Simulation summary

Task: estimate the MACE-MPA-0 (machine-learned potential) result for the neutral O vacancy (VO) (site 4 of 6) in La3 O6 Y1 (P3m1) (30-atom cell, from the pure elements).
Answer: E$_{form}$ 5.9 eV

Task: estimate the r2SCAN+D3(BJ) result for a neutral Mg-on-Zn antisite (MgZn) (site 1 of 2) in Cd1 Mg3 O6 Zn2 (P3m1) (36-atom cell, from the pure elements) (remark: doubtful: it includes the strain energy of another functional's geometry).
Answer: E$_{form}$ -2.6 eV

Q: What does r²SCAN give for the neutral Ga vacancy (VGa) (next to 4 Sb) in As1 Ga2 In2 Sb3 (P1) (32-atom cell, from the pure elements)?
A: The E$_{form}$ is 2.5 eV.

Q: What does PBE+D3(BJ) give for a neutral S interstitial in CdZnS2 (P-4m2) (32-atom cell, from the pure elements) (remark: doubtful: it includes the strain energy of another functional's geometry)?
A: The E$_{form}$ is 1.4 eV.

Q: What does r²SCAN give for a neutral O vacancy (3-fold site) in Hf2ZrTiO8 (I-42m) (24-atom cell, from the pure elements)?
A: The E$_{form}$ is 6.4 eV.

Task: estimate the PBEsol+D3(BJ) result for the neutral Se vacancy (VSe) (site 2 of 6) in Ge1 S1 Se3 Sn1 (Pm) (24-atom cell, from the pure elements) (remark: doubtful: it includes the strain energy of another functional's geometry).
Answer: E$_{form}$ 1.6 eV

Q: What does SevenNet-l3i5+D3(BJ) (machine-learned potential) give for the neutral Zn vacancy (VZn) (site 2 of 2) in Cd1 S3 Zn2 (R3) (24-atom cell, from the pure elements)?
A: The E$_{form}$ is 3.7 eV.

Q: What does PBEsol give for the neutral N self-interstitial (N$_{i}$) in Ga2 N1 P1 (P3m1) (36-atom cell, from the pure elements)?
A: The E$_{form}$ is 1.9 eV.

Q: What does PBEsol give for the neutral Hf vacancy (VHf) in C1 Hf1 N1 Ti1 (R3m) (28-atom cell, from the pure elements)?
A: The E$_{form}$ is 5.8 eV.

Task: estimate the PBEsol result for the neutral Si vacancy (VSi) (site 4 of 7) in Ge3 Si7 (R3m) (40-atom cell, Si-rich).
Answer: E$_{form}$ 3.0 eV

Q: What does PET-MAD-S 1.6 (machine-learned potential) give for a neutral Pt vacancy in orthorhombic PtSi (Pnma) (32-atom cell, Pt-rich)?
A: The E$_{form}$ is 2.0 eV.

Task: estimate the MACE-MPA-0 (machine-learned potential) result for the neutral Mo vacancy (VMo) (11-fold site) in Al8 Mo3 (C2/m) (33-atom cell, Al-rich).
Answer: E$_{form}$ 0.5 eV

Task: estimate the r²SCAN result for a neutral O vacancy (site 22 of 24) in La4Ti5Te3O24 (P1) (36-atom cell, from the pure elements) (remark: doubtful: it includes the strain energy of another functional's geometry).
Answer: E$_{form}$ 2.4 eV

Q: What does MACE-MPA-0+D3(BJ) (machine-learned potential) give for a neutral Sr-on-Ti antisite (SrTi) in BST50 (Pm) (30-atom cell, from the pure elements)?
A: The E$_{form}$ is 7.5 eV.

Task: estimate the MACE-MPA-0 (machine-learned potential) result for the neutral As vacancy (VAs) (next to 1 Al and 3 In) in Al1 As2 In2 P1 (Cm) (36-atom cell, from the pure elements).
Answer: E$_{form}$ 2.3 eV

Q: What does r²SCAN give for the neutral S vacancy (VS) (site 2 of 2) in a sheet of S2 Se1 Te1 Zr2 (36-atom cell, from the pure elements) (remark: doubtful: it includes the strain energy of another functional's geometry)?
A: The E$_{form}$ is 3.8 eV.

Task: estimate the r²SCAN result for a neutral C vacancy (site 1 of 8) in SnSi7C8 (Cm) (32-atom cell, from the pure elements) (remark: doubtful: the cell, or its vacuum, may be too small for this result).
Answer: E$_{form}$ 3.2 eV

Task: estimate the PBEsol result for the neutral F interstitial (F$_{i}$) in C3 Ge1 Si4 (P-4m2) (32-atom cell, from the pure elements).
Answer: E$_{form}$ -2.3 eV

Q: What does r²SCAN give for the neutral Ge vacancy (VGe) (site 3 of 5) in Ge7 Sn1 (Amm2) (32-atom cell, Sn-rich)?
A: The E$_{form}$ is 1.6 eV.

Task: estimate the LDA result for a neutral Ga vacancy in Ga2Al2SnO8 (C2/m) (39-atom cell, from the pure elements) (remark: doubtful: it includes the strain energy of another functional's geometry).
Answer: E$_{form}$ 11.0 eV

Q: What does r²SCAN give for the neutral Cd self-interstitial (Cd$_{i}$) in Cd1 Mg2 O5 Zn2 (Cm) (30-atom cell, from the pure elements) (remark: doubtful: a label or description may not fit the structure that was computed)?
A: The E$_{form}$ is 2.6 eV.

Q: What does revPBE+D3(BJ) give for a neutral P-on-As antisite (PAs) (site 4 of 4) in Al1 As4 Ga4 P1 (Cm) (30-atom cell, from the pure elements) (remark: doubtful: it includes the strain energy of another functional's geometry)?
A: The E$_{form}$ is -0.2 eV.

Q: What does PBE give for the neutral O self-interstitial (O$_{i}$) in Ba1 O9 Sr2 Ti3 (P4/mmm) (30-atom cell, from the pure elements)?
A: The E$_{form}$ is 4.6 eV.

Task: estimate the PET-OMat-S (machine-learned potential) result for a neutral W-on-Mo antisite in WMoSi4 (C2/m) (36-atom cell, from the pure elements).
Answer: E$_{form}$ 0.5 eV